Calculated properties

formula, case, theory, remark, ground-state Bader charge of Ru [e], "Bader charge on core-ionised Ru, counting the hole's positive charge [e]", difference between the highest and lowest initial-state Ru 3d5/2 shifts of like atoms [eV]
clean RuAl(110), "surface Ru atom (bonded to 6 Al and 4 Ru, and to C and O of the adsorbate; 0.1 Å above the adsorbate-free surface's top heavy atom; one of 3 alike) beside intact adsorbed tricarbonyl(2,3-dimethylbutadiene)ruthenium, 1.00 nm⁻² coverage", r2SCAN on r2SCAN+rVV10 geometries, "at best metastable, as a reacted form is lower", -1.39, -1.29, 0.09
uncovered (0001) face of ruthenium, "surface Ru atom (bonded to 9 Ru, and to Cl and W of the adsorbate; 0.1 Å above the adsorbate-free surface's top heavy atom; one of 2 alike) beside reacted WCl5 (split into Cl3W (on Ru) and 2 × Cl (on Ru)), 0.99 nm⁻² coverage", r2SCAN on r2SCAN+rVV10 geometries, other products may be lower, -0.02, -0.29, 0.15